Computed values

Bi2SbGaTe6 (Pm), sheet, 2 layers | HSEsol | calculated E<sub>g</sub> 0.4 eV
ZnCd3Hg2O6 (Cm) | BEEF-vdW | calculated E<sub>g</sub> 0.0 eV
intermetallic CsRb<sub>3</sub>Au<sub>4</sub>(10-10) (R-3m), film 8.3 angstroms in thickness | HSE06 | calculated E<sub>g</sub> 1.6 eV
intermetallic NbGa(001) (I4<sub>1</sub>/amd), film 4.9 angstroms in thickness | HSE06 | calculated E<sub>g</sub> 0.0 eV
zirconium nitride (Zr<sub>4</sub>N<sub>5</sub>), (100)-oriented slab, around 11 Å in thickness | HSE06 | calculated E<sub>g</sub> 0.0 eV
intermetallic Sr<sub>2</sub>Pd<sub>2</sub>Ga (C2/c) | WC | calculated E<sub>g</sub> 0.0 eV
C1 Ge2(110) (I4<sub>1</sub>/amd), film 14.7 angstroms in thickness | HSE06 | calculated E<sub>g</sub> 0.0 eV
magnesium lead tin sulfide (MgPb<sub>3</sub>SnS<sub>5</sub>) (R3m) | SCAN | calculated E<sub>g</sub> 0.3 eV
LaPd2Ga (R-3m), (11-20) surface, 4.4 Å film | PBEsol | calculated E<sub>g</sub> 0.0 eV
CoAsP (P21/c) | r2SCAN0 | calculated E<sub>g</sub> 1.4 eV
intermetallic FeCoPtNi(100) (I-4m2), film 3.7 angstroms in thickness | PBEsol | calculated E<sub>g</sub> 0.0 eV
KFeAgF6 (C2), (100) surface, 11.8 Å film | optB88-vdW | calculated E<sub>g</sub> 0.3 eV
intermetallic Rh<sub>2</sub>ZnSn<sub>4</sub>(10-11) (R-3m), film 7.4 angstroms in thickness | HSE06 | calculated E<sub>g</sub> 0.0 eV
RbNbCl6 (R-3), (11-20) surface, 14.1 Å film | N12-SX | calculated E<sub>g</sub> 3.5 eV
intermetallic SrCa<sub>2</sub>Au<sub>3</sub>(110) (P4/mmm), film 5.1 angstroms in thickness | r2SCAN+SOC | calculated E<sub>g</sub> 0.0 eV
magnesium lead selenide (MgPb<sub>2</sub>Se<sub>3</sub>) (P-3m1), (10-10) surface, film 7.2 angstroms in thickness | GW (G₀W₀@r2SCAN) | calculated E<sub>g</sub> 2.1 eV
NbSn2S6 (P-31m), sheet, 2 layers | HSE06+D3(BJ) | calculated E<sub>g</sub> 0.0 eV
intermetallic Ta<sub>8</sub>Ni (I4/mmm) | HSE06 | calculated E<sub>g</sub> 0.0 eV
titanium cobalt silicide (TiCoSi<sub>4</sub>) (R-3m), (11-20) surface, film 9.0 angstroms in thickness | HSEsol | calculated E<sub>g</sub> 0.0 eV
alpha-VIr | BEEF-vdW | calculated E<sub>g</sub> 0.0 eV
intermetallic Pd<sub>2</sub>AuZn (Fm-3m) | HSE06 | calculated E<sub>g</sub> 0.0 eV
intermetallic FeCoNi<sub>3</sub>(100) (I4mm), film 7.4 angstroms in thickness | PBEsol | calculated E<sub>g</sub> 0.0 eV
intermetallic Y<sub>5</sub>GaAl<sub>4</sub>(101) (P4/mmm), film 10.5 angstroms in thickness | HSE06 | calculated E<sub>g</sub> 0.0 eV
iridium nickel oxide (Ir<sub>2</sub>NiO<sub>6</sub>) (P4<sub>2</sub>/mnm), (001) surface, film 9.2 angstroms in thickness | PBEsol | calculated E<sub>g</sub> 0.0 eV